First-principles data

Task: estimate the r²SCAN+D4 result for ScOI in #59.
Answer: sliding energy barrier 3.25 meV/Å² and interlayer slip barrier (harder-to-shear interface if there are two) 3.25 meV/Å²

Task: estimate the r²SCAN+D4 result for HfS$_{3}$ in #11.
Answer: sliding energy barrier 2.77 meV/Å² and interlayer slip barrier (harder-to-shear interface if there are two) 2.77 meV/Å²

Q: What does r²SCAN+rVV10 give for NaSnAs in #186?
A: The sliding energy barrier is 8.42 meV/Å² and the interlayer slip barrier (harder-to-shear interface if there are two) is 8.42 meV/Å².

Task: estimate the r²SCAN+rVV10 result for TlOCl in #166.
Answer: sliding energy barrier 1.21 meV/Å² and interlayer slip barrier (harder-to-shear interface if there are two) 1.21 meV/Å²